Calculated properties

Ta2VO7 (Cmmm)
functional: r2SCAN+U+rVV10
remark: the magnetic order is undecided
total magnetic moment per atom: 0.0 μB per atom

beta-GaSe (P63/mmc)
functional: r2SCAN+rVV10
total magnetic moment per atom: 0.0 μB per atom

Mn₂FeGa (No. 123)
functional: r2SCAN
modulus of elasticity in shear: 60 GPa
Young's modulus of elasticity: 150 GPa

Ge₄TeSe₃ (No. 160)
functional: r2SCAN+rVV10
volume per atom: 24 A^3/atom